Computed values

With DFT-HSE06, we obtain for Fe substituting for B (Fe_B) in zinc-blende BP a r_min(Fe–P), charge state q = +1 of 2.10 Å, a Fe off-site displacement, q = +1 of 0.09 Å, a r_min(Fe–P), charge state q = 0 of 2.11 Å, a Fe off-site displacement, q = 0 of 0.09 Å, a r_min(Fe–P), charge state q = -1 of 2.09 Å and a Fe off-site displacement, q = -1 of 0.06 Å.